First-principles data

crystal	space group	system	functional	remark	result
Ga-site vacancy close to the Al2SiO5/GaN(0001) interface	-	GaN side of interface 1, the Ga-face (0001) of GaN facing Al2SiO5, 3.5 Å in, 4 N neighbours	TASK	one site in one model; a metastable level in HSE06; includes a wider rearrangement of the stack; the same calculation in HSE06 missed its lab check	defect transition level (+1/0) above E_V of GaN 1.46 eV
amorphous HfO2 surface at a coverage of 6.7 OH per nm²	-	Si atom (in a molecule with no bond to the surface; bonded to N and 3 C; one of 2 alike) of intact adsorbed SiMe3(NHSiMe3), θ = 0.84 nm⁻²	r²SCAN ΔSCF on r²SCAN+rVV10 geometries	not checked against measurements; one small patch, and a learned potential made the glass	Si 2p3/2 core-electron binding-energy shift relative to Si with N and 3 C neighbours in gas-phase SiMe3(NHSiMe3) -0.42 eV; initial-state part of the Si 2p3/2 shift (relative to Si bonded to N and 3 C in gaseous SiMe3(NHSiMe3)) 0.38 eV; final-state (screening) part of the Si 2p3/2 shift (relative to Si bonded to N and 3 C in gaseous SiMe3(NHSiMe3)) -0.80 eV
sapphire (Al2O3)	-	C incorporated on the Al sublattice complexed with Ge incorporated on the Al sublattice (C_Al–Ge_Al), charge 0, C3 symmetry, local vibrational mode: the only one	PBEsol at r²SCAN's lattice	its lab check passed, but had no case like this	harmonic wavenumber 943 cm^-1
amorphous In-Ga-Zn oxide (In:Ga:Zn = 1:4:1)	-	O atom (of a hydroxyl; neighbours Ga at 1.85 Å (which has 4 O), In at 2.22 Å (6 O); H at 0.969 Å; 0.97 Å from the defect) at interstitial H (charge +1; as a hydroxyl; nearest metals Ga at 2.5 Å, In at 2.7 Å, Ga at 2.8 Å, In at 3.1 Å and Ga at 3.2 Å), 1 eV broadening, energy scale calibrated to ZnO's measured peak	r²SCAN with a full core hole	not checked against measurements; a learned potential made the glass	maximum cross-section σ_max of the 1st of 2 O K-edge absorption peaks 1.48 Mb; O K-edge XAS intensity at the top of peak 2 of 2 (as a cross section) 1.06 Mb
MgO	Fm-3m	Sc on Mg's site next to a vacancy of Mg, charge 0, spin 1/2, about Cs symmetry, nucleus: O with 6 Mg at 2.08 to 2.14 Å, 2.94 Å from the atom with the most spin, mean of 2 alike	DFT-HSE06	HSE06, which gave the structure, may spread the hole too far	local p-channel spin population (PAW-sphere projection) 0.025 electrons
InP (F-43m) with F on 3.12% of the P sites (6.1×10²⁰ cm⁻³)	-	periodic array of neutral dopants, at the undoped r2SCAN+rVV10 lattice, site symmetry mm2, no spin-orbit coupling	DFT-r2SCAN	not checked against measurements; another form is close in energy, and other methods may prefer it; other states lie between the host-like edges	calculated Δ(E_C − E_V) on doping for the host-like band edges 0.231 eV
the reaction CH3CH2I* → CH3CHI* + H* on Mo(110) precovered with 8.9 Cl per nm²	-	1.12 nm² cell	r²SCAN+rVV10//rev-vdW-DF2	not checked against measurements; the layer rearranges into a higher form than its reference, and a lower one may exist	reaction energy relative to isolated adsorbed species, without coadsorbate interactions 1.28 eV
otherwise clean Si0.5Ge0.5(001)-2×1, strained to the lattice of Si (−2.0%)	-	reaction Si2H5* → SiH2* + SiH3* (decomposition of an adsorbed fragment; the group's SiH3 moves to a surface Si atom that is two bonds from its site, and its Si atom bonds to a surface Ge atom that is two bonds from its site) at the two atoms of one dimer (Si-Si2H5 and Si-H), 2.36 nm² cell	r²SCAN+rVV10	one random arrangement of the alloy; the reference surface isn't in its lowest form	zero-point vibrational correction to E_a, from the start of the path -0.08 eV
Pt2Al3 intermetallic	P-3m1	free-standing [0001] nanowire (d = 0.97 nm), periodic Al14Pt10 cell of 24 atoms, current parallel to the wire, at 300 K	RPBE on rescaled r²SCAN geometries	not checked against measurements	ballistic Landauer conductance 4.61 G₀; area-specific ballistic conductance G_bal/A 0.472 ×10¹⁵ S/m²; per-area ballistic conductance ratio (G/A)/(G/A)_bulk 1.46; conductivity normalised by its bulk value at the same constant τ 1.03
bare GaN(10-10)	-	C atom (in C3H7O; bonded to 3 H and C; C-C 1.53 Å) of reacted iPrOH (split into C3H7O (on Ga) and H (on N)), coverage 1.01 per nm²	r²SCAN ΔSCF on r²SCAN+rVV10 geometries	not checked against measurements; other products may be lower	core-level C 1s binding-energy shift relative to C bonded to 3 H and C in gaseous iPrOH, a mean over 2 such atoms -1.34 eV; initial-state part of the C 1s shift (relative to C bonded to 3 H and C in gaseous iPrOH, a mean over 2 such atoms) 0.42 eV; final-state (screening) part of the C 1s shift (relative to C bonded to 3 H and C in gaseous iPrOH, a mean over 2 such atoms) -1.76 eV
amorphous mixed oxide of indium, gallium and zinc in the atomic proportions 2:1:3	-	O atom (bonded to 3 In; to 2 In and 1 Ga without the defect; 2.89 Å from the defect) at interstitial H (charge -1; as a hydroxyl; nearest metals In at 2.5 Å, In at 2.5 Å, Zn at 2.9 Å, In at 2.9 Å and Zn at 3.0 Å)	LAK on r²SCAN geometries	such values missed their lab check; a learned potential made the glass; metals trap two of the electrons, and in HSE06 such forms are almost never as stable as charge +1; includes a lasting rearrangement of the glass	¹⁷O quadrupole coupling constant (C_Q) 5.10 MHz
Co interstitial in a-Ta2O5	-	charge: +2, configurational average over supercells	HSE06 on r²SCAN geometries	not checked against measurements; a learned potential made the glass	overall barrier to travel 10 Å from the most stable position 1.51 eV
4H-SiC	P63mc	Ge on Si's site next to vanadium (V, which isn't a vacancy) on Si's site, 4H polytype, charge 0, spin 1/2, on the hexagonal site of Si and the quasi-cubic site of Si, about Cs symmetry, nucleus: Si with 4 C at 1.86 to 1.90 Å, 3.15 Å from the atom with the most spin, mean of 2 alike	r²SCAN on HSE06 geometries	the isotropic part lacks core polarization	isotropic hyperfine constant a(²⁹Si) -31.2 MHz; ²⁹Si dipolar hyperfine coupling T (A∥ = a_iso + 2T) -1.75 MHz
β-Si3N4(0001) with 6.0 NH2/nm² and 6.0 NH/nm²	-	band of the C-C stretch of CH2 bonded to C and Si (mixed with the rock of CH3 bonded to C; C-C stretch of CH3 bonded to C; the lower in wavenumber of 2 such; one mode per cell) at the reacting site after the step N-H* + Si(nPr)Cl3 → N-Si(nPr)Cl2* + HCl, simulation cell of 1.5 nm²	DFT-PBEsol	the product may have lower forms	mean length of the bonds involved in the stretch 1.525 Å
gas-phase dissociative electron attachment e⁻ + MgCp2(NH3) → MgCp2⁻ + NH3	-	-	PBE0-D3(BJ)//ωB97X-D3(BJ)	not checked against measurements	thermodynamic threshold (T = 0 K) 0.61 eV
gas-phase ion-pair formation e⁻ + Zn(NMe2)2 → Zn(NMe2)⁻ + NMe2⁺ (rearranged) + e⁻	-	-	ωB97M-V//ωB97X-D3(BJ)	not checked against measurements	thermodynamic threshold (T = 0 K) 7.30 eV